Simulation summary

DFT (PBE) predicts that Ge has an electronic DOS in a window of about ±0.2 eV centered on the Fermi energy of 0.026 states/eV per atom, a Hill shear modulus of 42.46 GPa, a Young's modulus (Voigt–Reuss–Hill average) of 102.7 GPa, a c11 of 100.5 GPa, a c12 of 38.32 GPa and a c44 of 52.32 GPa. Experiment gives it a shear modulus of 54.5 GPa (isotropic aggregate from single-crystal elastic constants), a Young's modulus of 132 GPa, a C11 of 126 GPa (diamond, 300 K), a C12 of 48.8 GPa (single crystal, 298 K) and a C44 of 67 GPa (single crystal, 293 K, ultrasonic).